DFT results

Within HSE06 hybrid DFT, Tiᵢ in MgZn₃Se₄ (space group #215) (chemically ordered alloy) is found to have a distance between Ti and its nearest neighbor Se in the +3 charge state of 2.47 angstrom, a distance between Ti and its nearest neighbor Se in the +2 charge state of 2.72 angstrom and a distance between Ti and its nearest neighbor Zn in the +1 charge state of 2.70 angstrom.